When a sheet of ScBCO is calculated with DFT (LDA), the theoretical direct band gap is 0.334 eV.
When Al2PAs (R3m) is calculated with DFT-r2SCAN, the theoretical direct band gap is 2.637 eV.
We ran HSE06@PBE on CsGaS2-mC16 (C2/c) (under biaxial strain of +1.2% in the (001) plane) and found that its theoretical direct band gap is 3.997 eV.
We ran DFT (LDA) on Ca2ZrTiO4S2 (I4mm) and found that its theoretical direct band gap is 2.175 eV.
When AlBN2 (Cm) (under biaxial strain of +1% in the (001) plane) is calculated with GW (G0W0@PBE), the theoretical direct band gap is 3.998 eV.
We ran DFT-PBEsol on wurtzite GaN (P6_3mc) (under biaxial strain of +4.5% in the (0001) plane) and found that its theoretical direct band gap is 1.328 eV. Measurements on unstrained GaN (P63mc) find a band gap of 3.4 eV (bulk).
When Bi2Al4O9 (Pbam) (under biaxial strain of -1% in the (001) plane) is calculated with PBE0@PBE, the theoretical direct band gap is 4.650 eV.
We ran DFT-r2SCAN on γ-Ca2SiO4 (Pnma) (-4.5% biaxial strain in the (001) plane) and found that its theoretical direct band gap is 5.042 eV.